{"compound": "orthorhombic ScSe3", "space_group": "No. 63", "system": "ε_[010] = -2.4%, uniaxial", "method": "r2SCAN+D3(BJ)", "lattice constant a [Å]": 3.791, "lattice constant b [Å]": 22.83, "lattice constant c [Å]": 3.792, "density [g/cm³]": 5.704, "mean distance to the nearest neighbour [Å]": 2.737, "shortest distance from Sc to its first shell of neighbours [Å]": 2.792}
{"compound": "monoclinic AlCd2AgSe4", "space_group": "No. 8", "method": "HSE06", "lattice constant a [Å]": 15.46, "lattice constant b [Å]": 4.183, "lattice constant c [Å]": 7.437, "density [g/cm³]": 5.198, "mean distance to the nearest neighbour [Å]": 2.501, "β of the conventional cell [°]": 116.2}
{"compound": "trigonal Mo2W2S5Te3", "space_group": "No. 156", "system": "ε_[11-20] = -2.4%, uniaxial", "method": "r2SCAN+D3(BJ)", "lattice constant a [Å]": 3.288, "lattice constant c [Å]": 26.06, "density [g/cm³]": 7.615, "mean distance to the nearest neighbour [Å]": 2.478, "shortest distance from W to its first shell of neighbours [Å]": 2.404, "longest distance from W to its first shell of neighbours [Å]": 2.713}
{"compound": "Ni6SiGe", "space_group": "P4/mmm", "method": "r²SCAN", "lattice constant a [Å]": 3.500, "lattice constant c [Å]": 7.003, "density [g/cm³]": 8.769, "mean distance to the nearest neighbour [Å]": 2.450, "shortest distance from Si to its first shell of neighbours [Å]": 2.442, "longest distance from Si to its first shell of neighbours [Å]": 2.475}
{"compound": "Ti3MoAl2", "space_group": "P-3m1", "system": "-0.75% uniaxial strain along [0001]", "method": "r²SCAN", "lattice constant a [Å]": 4.485, "lattice constant c [Å]": 5.470, "density [g/cm³]": 5.115, "mean distance to the nearest neighbour [Å]": 2.674, "shortest distance from Ti to its first shell of neighbours [Å]": 2.644, "longest distance from Ti to its first shell of neighbours [Å]": 3.241}
{"compound": "tetragonal Bi4Pt4Zr2Hf", "space_group": "No. 121", "method": "HSE06", "lattice constant a [Å]": 6.486, "lattice constant c [Å]": 12.67, "density [g/cm³]": 12.32, "mean distance to the nearest neighbour [Å]": 2.735, "shortest distance from Zr to its first shell of neighbours [Å]": 2.755, "longest distance from Zr to its first shell of neighbours [Å]": 2.755}
{"compound": "monoclinic Ag3Au8", "space_group": "No. 12", "system": "+3% isotropic strain within the (001) plane", "method": "r²SCAN", "lattice constant a [Å]": 9.520, "lattice constant b [Å]": 4.222, "lattice constant c [Å]": 9.957, "density [g/cm³]": 16.20, "mean distance to the nearest neighbour [Å]": 2.855, "shortest distance from Ag to its first shell of neighbours [Å]": 2.861}
{"compound": "orthorhombic AlCu6Ti5", "space_group": "No. 71", "method": "r²SCAN", "lattice constant a [Å]": 4.199, "lattice constant b [Å]": 6.435, "lattice constant c [Å]": 12.47, "density [g/cm³]": 6.383, "mean distance to the nearest neighbour [Å]": 2.561, "shortest distance from Ti to its first shell of neighbours [Å]": 2.569}
{"compound": "orthorhombic Al4RhCoIr", "space_group": "No. 38", "system": "-1% isotropic strain within the (001) plane", "method": "r²SCAN", "lattice constant a [Å]": 4.105, "lattice constant b [Å]": 5.639, "lattice constant c [Å]": 8.408, "density [g/cm³]": 7.883, "mean distance to the nearest neighbour [Å]": 2.498, "shortest distance from Al to its first shell of neighbours [Å]": 2.469}
{"compound": "orthorhombic Bi4AuPd5", "space_group": "No. 71", "system": "P = 2 GPa", "method": "r²SCAN", "lattice constant a [Å]": 3.864, "lattice constant b [Å]": 8.716, "lattice constant c [Å]": 12.43, "density [g/cm³]": 12.41, "mean distance to the nearest neighbour [Å]": 2.794, "shortest distance from Pd to its first shell of neighbours [Å]": 2.737}
{"compound": "triclinic C14H4S12", "space_group": "No. 2", "system": "P = 4 GPa", "method": "HSE06+D3", "lattice constant a [Å]": 5.869, "lattice constant b [Å]": 6.049, "lattice constant c [Å]": 12.05, "density [g/cm³]": 2.373, "mean distance to the nearest neighbour [Å]": 1.428, "shortest distance from H to its first shell of neighbours [Å]": 1.081}
{"compound": "tetragonal ZrCa2S2Se2", "space_group": "No. 139", "method": "r²SCAN", "lattice constant a [Å]": 4.906, "lattice constant c [Å]": 15.11, "density [g/cm³]": 3.592, "mean distance to the nearest neighbour [Å]": 2.621, "shortest distance from Ca to its first shell of neighbours [Å]": 2.833, "longest distance from Ca to its first shell of neighbours [Å]": 3.521}